According to r2SCAN meta-GGA, PuSe (space group R-3m) has a sizes of spin moments (with spin-orbit coupling, Pu) of 4.86 μB.
At the r2SCAN meta-GGA level, tetragonal Ir<sub>12</sub>CoMn<sub>3</sub> (space group #123) shows a sizes of spin moments (with spin-orbit coupling, Mn) of 3.41 μB, a sizes of spin moments (with spin-orbit coupling, Co) of 1.93 μB and a net spin moment (with spin-orbit coupling) of 0.22 μB per formula unit.
At the r²SCAN+rVV10 level, triclinic CuBi<sub>2</sub>F<sub>12</sub> (space group #2) shows a sizes of spin moments (with spin-orbit coupling, Cu) of 0.80 μB and a net spin moment (with spin-orbit coupling) of 1.00 μB per formula unit.
According to r2SCAN meta-GGA, CuHg2TeO6 (space group #12) has a sizes of spin moments (with spin-orbit coupling, Cu) of 0.64 μB.
According to r²SCAN+U+rVV10, triclinic FeCuIBr<sub>3</sub> (space group #1) has a sizes of spin moments (with spin-orbit coupling, Fe) of 3.79 μB.
At the r²SCAN+rVV10 level, Li2MgPaTe4 (space group P2/m) shows a sizes of spin moments (with spin-orbit coupling, Pa) of 0.80 μB.
At the r2SCAN meta-GGA level, cubic IrCoSc<sub>2</sub> (space group #225) shows a sizes of spin moments (with spin-orbit coupling, Co) of 1.34 μB.
According to r²SCAN+rVV10, Gd4OsCl4 (space group C2/c) has a sizes of spin moments (with spin-orbit coupling, Gd) of 7.06 μB.